Calculated properties

Crystal; Case; Functional; Remark; Isotropic hyperfine parameter for ⁶⁹Ga [MHz]; Gallium-69 principal hyperfine value of least magnitude [MHz]; ⁶⁹Ga hyperfine coupling Ayy (intermediate-magnitude principal value) [MHz]; Largest-magnitude principal value of the ⁶⁹Ga hyperfine tensor [MHz]
amorphous InGaZnO4 (cooled at 270 K/ps); "Ga atom (neighbours O at 1.86, 1.92, 1.95, 2.01 and 2.10 Å; nearest metal Ga at 3.01 Å; 4.83 Å from the defect) at an O vacancy holding one H (charge 0; as H on metal; the missing O was bonded to 1 In, 1 Ga and 2 Zn; nearest metals Zn at 1.7 Å, In at 2.1 Å, Ga at 2.3 Å, Zn at 2.4 Å and In at 3.4 Å)"; HSE06 on r2SCAN geometries; "not checked against measurements; a learned potential made the glass; it may ionize in a larger cell; this method's Ga and In couplings were 30 to 70% too small in two measured radicals; the isotropic part lacks core polarization; this form is never the stable one in HSE06"; 79.7; 77.9; 78.2; 83.2
amorphous oxide of Ga and Zn in the atomic ratio 1:1; "Ga atom (neighbours O at 1.83, 1.86 and 1.92 Å; nearest metal Zn at 2.84 Å; 1.91 Å from the defect) with the most spin in its sphere at an O vacancy holding one H (charge 0; as H on metal; the missing O was bonded to 2 Ga and 1 Zn; nearest metals Zn at 1.8 Å, Ga at 1.9 Å, Ga at 2.1 Å, Zn at 3.4 Å and Ga at 3.5 Å)"; LAK on r2SCAN geometries; "not checked against measurements; a learned potential made the glass; the isotropic part lacks core polarization; this form is never the stable one in HSE06"; 2768; 2684; 2685; 2937
amorphous Ga2O3; "Ga atom (neighbours O at 1.84, 1.84, 1.87 and 1.89 Å; nearest metal Ga at 3.11 Å; 2.43 Å from the defect) at interstitial H (charge 0; as unbonded H; nearest metals Ga at 2.4 Å, Ga at 2.4 Å, Ga at 2.5 Å, Ga at 2.7 Å and Ga at 3.0 Å)"; LAK on r2SCAN geometries; "a learned potential made the glass; the isotropic part lacks core polarization; this form is never the stable one in HSE06"; -54.3; -51.8; -55.3; -55.9
amorphous Ga-Zn oxide (Ga:Zn = 5:1); "Ga atom (neighbours O at 1.78, 1.80 and 1.83 Å; nearest metal Ga at 2.77 Å; 1.9 Å from the defect) with the most spin in its sphere at an O vacancy (charge +1; the missing O was bonded to 2 Ga and 1 Zn; nearest metals Ga at 1.9 Å, Ga at 1.9 Å, Zn at 2.6 Å, Ga at 3.1 Å and Ga at 3.3 Å)"; r2SCAN; "not checked against measurements; a learned potential made the glass; this method's Ga and In couplings were 30 to 70% too small in two measured radicals; the isotropic part lacks core polarization; this form is never the stable one in HSE06"; 672; 610; 612; 793
amorphous In-Ga oxide (In:Ga = 1:5); "Ga atom (neighbours O at 1.86, 1.87, 1.88 and 1.92 Å; nearest metal Ga at 3.01 Å; 2.22 Å from the defect) at an O vacancy (charge +1; the missing O was bonded to 1 In and 3 Ga; nearest metals Ga at 1.9 Å, Ga at 2.2 Å, Ga at 2.3 Å, In at 2.5 Å and Ga at 3.4 Å)"; r2SCAN; "not checked against measurements; a learned potential made the glass; this method's Ga and In couplings were 30 to 70% too small in two measured radicals; the isotropic part lacks core polarization; this form is never the stable one in HSE06"; 195; 187; 188; 212